formula, symmetry, system, functional, remark, result, measured
full-Heusler FeCo2Ge, -, +1.6% uniaxial strain along [111], r²SCAN, without LO-TO splitting, highest phonon wavenumber at q = 0 (without LO–TO splitting) 255 1/cm, -
Ag1 F1 Pb1 Te1, No. 129, at 6 GPa, LDA, -, atomic volume 19 Å3/atom, -
Cl1 S1 Sr1 Tl1, No. 160, -, r²SCAN, -, density 4.781 g cm⁻³; average distance from each atom to its closest neighbor 2.979 Å; a 4.294 Å; length of lattice vector c 23.46 Å; average distance from the Tl site to its 6 nearest neighbors 3.404 Å, -
At2 H1 In1, No. 194, -, rVV10, without LO-TO splitting, highest phonon wavenumber at q = 0 (without LO–TO splitting) 639 1/cm, -
SrPd2Ga, R-3m, -, LDA, -, atomic volume 21 Å3/atom, -
NbTi4Mo, P3m1, -, r²SCAN, -, ρ_0λ along c 13.48 10⁻¹⁶ Ω m², -
β-Ti3Au, No. 223, -, r²SCAN, -, compression modulus 149 GPa, -
Al3 Au1 Hf3 Si2, No. 189, -, MACE-MPA-0 (machine-learned potential), -, atomic volume 17 Å3/atom, -
Mn2InSn, P4/mmm, -, PBEsol, not the ground state, D(E) averaged from about 0.2 eV below to about 0.2 eV above E_F 0.698 states/eV per atom; average Fermi velocity 3.378 10⁵ m/s; spin polarization near the Fermi level -10.27 %; largest atomic spin magnetic moment 3.035 μB, -
CuAgB2O4, C2, -, HSE06+D3, -, mean bond length at the Ag site for 2-fold coordination 2.094 Å; mean bond length at the Cu site for 2-fold coordination 1.953 Å, -
hcp Sc, No. 194, -, r²SCAN, -, ρ(300 K) 57 micro-ohm cm, resistivity = 61 μΩ cm (hcp)
Pd2 Zn1 Zr3, No. 99, -, MACE-MPA-0 (machine-learned potential), -, G_VRH 37.03 GPa; Hill-averaged Young's modulus 101.0 GPa; elastic stiffness constant C11 174.4 GPa; elastic stiffness constant C12 90.63 GPa; elastic stiffness constant C13 114.0 GPa; elastic stiffness constant C33 132.8 GPa, -
delafossite AgAlO2, No. 166, -, r2SCAN+D3(BJ), -, low-frequency dielectric constant 10, -
Mn1 Na2 S4 Sn1, No. 82, +2% biaxial strain in the (001) plane, PET-OMat-S (machine-learned potential), -, atomic volume 26 Å3/atom, -
InAl3As2SbP, Pm, on the lattice of InGa3As2SbP, PBEsol, -, minimum optical phonon frequency ω_min at the Γ point (imaginary modes negative) 40.94 1/cm, -
BaMgSF2, P4mm, -, AM05, -, ΔH_f -2.8 eV atom⁻¹, -
HfIn2Pt2, C2/m, -, MACE-MPA-0 (machine-learned potential), -, atomic volume 21 Å3/atom, -
Ga2 S1 Se1 Te1, No. 9, -, PBEsol, -, atomic volume 27 Å3/atom, -
Ca2MgY3Te3Se3, Cm, -, N12, -, atomic volume 26 Å3/atom, -
Pt3 Sb1 Zn2, No. 164, -, SevenNet-l3i5 (machine-learned potential), -, minimum optical phonon frequency ω_min at the Γ point (imaginary modes negative) 64.91 1/cm, -
Au2 La1 Si1 Zn1, No. 119, -, r²SCAN, -, atomic volume 20 Å3/atom, -
MnP-type PtSi, -, -, PBEsol, -, Debye characteristic temperature from elastic data 335.7 K, -
Au1 C2 Sn1 V4, No. 187, -, MS-B86bl, -, D(E) averaged from about 0.2 eV below to about 0.2 eV above E_F 0.649 states/eV per atom, -
Ga2 La1 Ti2, No. 139, -, r2SCAN+SOC, -, D(E) averaged from about 0.2 eV below to about 0.2 eV above E_F 0.798 states/eV per atom; largest atomic spin magnetic moment 0.883 μB; maximum on-site orbital magnetic moment (absolute value) 0.017 μB, -